DFT results

AlN, Zn–Y complex (Zn(Al)–Y(Al)), charge 0, spin 1/2, about Cs symmetry, nucleus: Al with 4 N at 1.85 to 1.89 Å, 1.87 Å from the atom with the most spin, mean of 2 alike by HSE06 → e²qQ/h of ²⁷Al -4.78 MHz, electric field gradient asymmetry parameter 0.67, site spin magnetisation (Voronoi-cell integration) -0.003 electrons, PAW-sphere s spin population of the atom -0.003 electrons, spin-up minus spin-down p occupation in the atom's PAW sphere -0.005 electrons, d contribution to the site's PAW-sphere spin magnetisation 0.003 electrons
α-Al2O3 [R-3c], Ga on Al's site next to Mg on Al's site, charge 0, spin 1/2, about C1 symmetry, nucleus: Al with 6 O at 1.83 to 2.01 Å, 1.84 Å from the atom with the most spin by r²SCAN on HSE06 geometries → e²qQ/h of ²⁷Al 3.10 MHz, site spin magnetisation (Voronoi-cell integration) -0.007 electrons